Calculated properties

Calculations on YAg2Ga2Al7S16 [C2] with HSE06 hybrid DFT yield a heat of formation of -1.08 eV/atom. Calculations on Na2Sb4O11 [R-3c] with r2SCAN meta-GGA yield a heat of formation of -1.64 eV/atom. With HSE06 hybrid DFT, we obtain for Cu2MgSiTeSe3 [Cm] a heat of formation of -0.61 eV/atom. Calculations on Na2AgSc3Se6 [P-31m] with r2SCAN+rVV10 yield a heat of formation of -1.64 eV/atom. With r2SCAN+rVV10, we obtain for BiOsSb14Te24 [Cm] a heat of formation of -0.11 eV/atom. Calculations on K2Th2Se5 [Cmcm] with r2SCAN+rVV10 yield a heat of formation of -1.86 eV/atom. With r2SCAN meta-GGA, we obtain for Ca5TiSn4(BO3)10 [P-1] a heat of formation of -2.71 eV/atom. With r2SCAN+rVV10, we obtain for CuCd2InSe4 [I-42m] a heat of formation of -0.62 eV/atom. With r2SCAN+D4, we obtain for Yb2Te5O13 [P-1] a heat of formation of -1.78 eV/atom. With r2SCAN meta-GGA, we obtain for NaSrSnNbO6 [F-43m] a heat of formation of -2.59 eV/atom. Calculations on CaMgAl [Imma] with r2SCAN+rVV10 yield a heat of formation of -0.21 eV/atom. With r2SCAN+rVV10, we obtain for Ga2AlAsTe3 [Cm] a heat of formation of -0.43 eV/atom. Calculations on Zn4ThTi5O16 [Cm] with r2SCANh yield a heat of formation of -2.78 eV/atom. Calculations on YCuOSe [P4/nmm] with HSEsol yield a heat of formation of -2.23 eV/atom. Calculations on Ba2Zn [I4/mmm] with optB86b-vdW yield a heat of formation of -0.17 eV/atom. Calculations on Cu4Be [I4/mmm] with r2SCAN meta-GGA yield a heat of formation of -0.03 eV/atom. Calculations on Ag2CdSiSeS3 [Pc] with HSE06 hybrid DFT yield a heat of formation of -0.55 eV/atom. With r2SCAN meta-GGA, we obtain for Y2MgRh2 [Immm] a heat of formation of -0.75 eV/atom. Calculations on Sr23BeHf4O32 [Cmmm] with r2SCAN meta-GGA yield a heat of formation of -3.11 eV/atom. With r2SCAN meta-GGA, we obtain for PdCu2 [P-3m1] a heat of formation of -0.05 eV/atom. Calculations on Ba8PbW16O51(TeO3)7 [Cm] with r2SCAN meta-GGA yield a heat of formation of -2.28 eV/atom. Calculations on Ca13Nb3Si8O36 [P1] with r2SCAN meta-GGA yield a heat of formation of -3.25 eV/atom. With r2SCAN meta-GGA, we obtain for Mg7Ag12Ga [R3m] a heat of formation of -0.15 eV/atom. Calculations on Sr2InGe [P21/m] with r2SCAN meta-GGA yield a heat of formation of -0.64 eV/atom. Calculations on AuSc7Mo12O48 [P1] with r2SCAN meta-GGA yield a heat of formation of -2.50 eV/atom. With r2SCAN meta-GGA, we obtain for MgW15Rh48 [Fmm2] a heat of formation of -0.29 eV/atom. Calculations on Mn2CoAl2B2 [Cmmm] with r2SCAN meta-GGA yield a heat of formation of -0.44 eV/atom. With r2SCAN meta-GGA, we obtain for CuNbTe2 [P21/m] a heat of formation of -0.40 eV/atom. Calculations on La7ScTi8Sb8O48 [P312] with r2SCANh yield a heat of formation of -2.84 eV/atom. Calculations on Cd8Ga7AlP8S8 [P1] with r2SCANh yield a heat of formation of -0.68 eV/atom. With r2SCAN meta-GGA, we obtain for double perovskite lanthanum zinc titanate a heat of formation of -3.27 eV/atom. Calculations on Co2GaPb [Fm-3m] with r2SCAN meta-GGA yield a heat of formation of 0.38 eV/atom.